Crystal  Case  Method  Remark  O 1s XPS peak position on a binding-energy scale zeroed at the adsorbate-free surface's vacuum level and calibrated with one measured line [eV]  ΔBE(O 1s) vs. the substrate peak [eV]
α-cristobalite SiO2(101) with 4.9 single silanols per nm²  surface O atom (bonded to Si, and to Hf of the adsorbate; 0.3 Å below the adsorbate-free surface's top heavy atom) beside the adsorbed product of the step O-H* + Hf(MeCp)2Me(OMe) → O-Hf(MeCp)Me(OMe)* + MeCpH, coverage 0.61 per nm²  HSE06 ΔSCF on r²SCAN+rVV10 geometries  its lab check passed, but had no case like this; the product may have lower forms  536.62  -1.34